Calculated properties

Crystal  Space group  Case  Functional  Remark  Result
copper niobium oxide Cu<sub>3</sub>Nb<sub>2</sub>O<sub>8</sub>  P-1  -  DFT (PBEsol)  not the ground state  minimum optical phonon frequency ω<sub>min</sub> at the Γ point (imaginary modes negative) 104.4 1/cm
1T-VSe<sub>2</sub>  -  +0.8% biaxial strain in the (0001) plane  r2SCAN+D3(BJ)  -  minimum optical phonon frequency ω<sub>min</sub> at the Γ point (imaginary modes negative) 120.8 1/cm
V4Ni  C2/m  -3% biaxial strain in the (001) plane  MEAM (force field)  -  minimum optical phonon frequency ω<sub>min</sub> at the Γ point (imaginary modes negative) 140.5 1/cm
TlAlPAs  R3m  on the lattice of InAlPAs  SevenNet-l3i5 (machine-learned potential)  -  minimum optical phonon frequency ω<sub>min</sub> at the Γ point (imaginary modes negative) 37.44 1/cm
WTaS2Se2  P-6m2  -  HSE06+D3(BJ)  -  minimum optical phonon frequency ω<sub>min</sub> at the Γ point (imaginary modes negative) 28.93 1/cm
B<sub>2</sub>AsSb  P-4m2  +4.5% shear strain between [100] and [001]  r2SCAN meta-GGA  -  minimum optical phonon frequency ω<sub>min</sub> at the Γ point (imaginary modes negative) 160.9 1/cm; mean κ<sub>lat</sub> (T = 300 K) 271.7 W/mK; phonon thermal conductivity κ<sub>ph</sub> in the plane normal to c at 300 K 308.9 W/mK; lattice thermal conductivity κ<sub>L</sub> along c at 300 K 197.3 W/mK; κ<sub>l</sub>,avg (300 K, no isotope scattering) 358.4 W/mK
YZrPd<sub>2</sub> intermetallic  Amm2  -  PET-MAD-S 1.6 (machine-learned potential)  -  minimum optical phonon frequency ω<sub>min</sub> at the Γ point (imaginary modes negative) 94.57 1/cm
V2TiSiC4  P3m1  +0.75% uniaxial strain along [0001]  MACE-MPA-0 (machine-learned potential)  -  minimum optical phonon frequency ω<sub>min</sub> at the Γ point (imaginary modes negative) 93.84 1/cm
Pt<sub>2</sub>Pd<sub>2</sub>Zn intermetallic  Immm  -  r2SCAN meta-GGA  -  minimum optical phonon frequency ω<sub>min</sub> at the Γ point (imaginary modes negative) 56.25 1/cm
In2Ga3BP6  Pmm2  -  r2SCAN meta-GGA  -  minimum optical phonon frequency ω<sub>min</sub> at the Γ point (imaginary modes negative) 52.28 1/cm
CdZn<sub>2</sub>HgSeTe<sub>3</sub>  Cm  +2% biaxial strain in the (001) plane, other dimensions held  PET-OMAD-S+D3(BJ) (machine-learned potential)  -  minimum optical phonon frequency ω<sub>min</sub> at the Γ point (imaginary modes negative) 23.20 1/cm
Ba<sub>3</sub>B<sub>2</sub>Ti<sub>3</sub>O<sub>12</sub>  P-62m  +1.6% biaxial strain in the (0001) plane, other dimensions held  r2SCAN meta-GGA  -  minimum optical phonon frequency ω<sub>min</sub> at the Γ point (imaginary modes negative) -168.3 1/cm; mean high-frequency relative permittivity 4.560; n<sub>∞</sub> (orientational average) 2.135; optical birefringence (extraordinary minus ordinary) 0.177
IrPdCuGa intermetallic  F-43m  -2% biaxial strain in the (001) plane  HSE06 hybrid DFT  -  minimum optical phonon frequency ω<sub>min</sub> at the Γ point (imaginary modes negative) 141.4 1/cm
NbAg<sub>4</sub> intermetallic  I4/m  -2% biaxial strain in the (001) plane  r2SCAN meta-GGA  -  minimum optical phonon frequency ω<sub>min</sub> at the Γ point (imaginary modes negative) 115.4 1/cm
LaRhAu2  I4/mmm  -  vdW-DF-C09  -  minimum optical phonon frequency ω<sub>min</sub> at the Γ point (imaginary modes negative) 83.61 1/cm
strontium titanium nitride SrTi<sub>2</sub>N<sub>3</sub>  Immm  -  HSE06 hybrid DFT  -  minimum optical phonon frequency ω<sub>min</sub> at the Γ point (imaginary modes negative) 142.8 1/cm
NbAg<sub>2</sub>Au intermetallic  I4/mmm  -  r2SCAN meta-GGA  -  minimum optical phonon frequency ω<sub>min</sub> at the Γ point (imaginary modes negative) 108.0 1/cm
Cu<sub>3</sub>Au<sub>2</sub>Sn intermetallic  C2/m  -  HSE06 hybrid DFT  -  minimum optical phonon frequency ω<sub>min</sub> at the Γ point (imaginary modes negative) 68.07 1/cm
gupeiite (Fe<sub>3</sub>Si)  -  -  DFT (PBEsol)  -  minimum optical phonon frequency ω<sub>min</sub> at the Γ point (imaginary modes negative) 264.2 1/cm
magnesium cadmium zinc sulfide Mg<sub>2</sub>CdZnS<sub>4</sub>  R3m  -  r2SCAN meta-GGA  -  minimum optical phonon frequency ω<sub>min</sub> at the Γ point (imaginary modes negative) 39.19 1/cm
magnesium tin oxide MgSnO<sub>3</sub>  P2<sub>1</sub>/m  +3% biaxial strain in the (001) plane  r2SCAN+D3(BJ)  -  minimum optical phonon frequency ω<sub>min</sub> at the Γ point (imaginary modes negative) 94.68 1/cm
Ga<sub>5</sub>NAs<sub>4</sub>  Imm2  -  DFT (PBEsol)  -  minimum optical phonon frequency ω<sub>min</sub> at the Γ point (imaginary modes negative) 60.89 1/cm
Hf<sub>2</sub>CrIn intermetallic  P4/mmm  +0.8% uniaxial strain along [100]  PET-OMat-S (machine-learned potential)  -  minimum optical phonon frequency ω<sub>min</sub> at the Γ point (imaginary modes negative) 76.36 1/cm
lead cadmium selenide PbCd<sub>5</sub>Se<sub>6</sub>  R3  -  HSE06 hybrid DFT  -  minimum optical phonon frequency ω<sub>min</sub> at the Γ point (imaginary modes negative) 31.05 1/cm
ordered ZnS<sub>0.25</sub>Se<sub>0.75</sub>  I-42m  +1% uniaxial strain along [001]  r2SCAN meta-GGA  -  minimum optical phonon frequency ω<sub>min</sub> at the Γ point (imaginary modes negative) 75.70 1/cm; mean high-frequency relative permittivity 6.162; n<sub>∞</sub> (orientational average) 2.482; optical birefringence (extraordinary minus ordinary) 0.011
GeBi2Te4  R-3m  +1.5% uniaxial strain along [1-100], other dimensions held  rVV10  -  minimum optical phonon frequency ω<sub>min</sub> at the Γ point (imaginary modes negative) -34.19 1/cm
strontium zinc tin silicide SrZn<sub>2</sub>SnSi  I4mm  -  PET-OMat-S (machine-learned potential)  -  minimum optical phonon frequency ω<sub>min</sub> at the Γ point (imaginary modes negative) -47.57 1/cm
magnesium molybdenum selenide MgMoSe<sub>4</sub>  C2/c  -3% biaxial strain in the (010) plane  r2SCAN+rVV10  -  minimum optical phonon frequency ω<sub>min</sub> at the Γ point (imaginary modes negative) -50.80 1/cm
La<sub>3</sub>SbBiAs  C2/c  at 1 GPa  r2SCAN meta-GGA  -  minimum optical phonon frequency ω<sub>min</sub> at the Γ point (imaginary modes negative) 65.91 1/cm
SrCuAsF  P4/nmm  +3.38% shear strain between [100] and [001]  r2SCAN meta-GGA  -  minimum optical phonon frequency ω<sub>min</sub> at the Γ point (imaginary modes negative) 64.14 1/cm
K<sub>2</sub>TlPO<sub>4</sub>  I-42m  -  DFT (PBEsol)  -  minimum optical phonon frequency ω<sub>min</sub> at the Γ point (imaginary modes negative) -69.73 1/cm; mean high-frequency relative permittivity 3.358; n<sub>∞</sub> (orientational average) 1.833; optical birefringence (extraordinary minus ordinary) 0.113
GaGeP  P3m1  +3% shear strain between [0001] and [11-20]  r2SCAN meta-GGA  -  minimum optical phonon frequency ω<sub>min</sub> at the Γ point (imaginary modes negative) 65.84 1/cm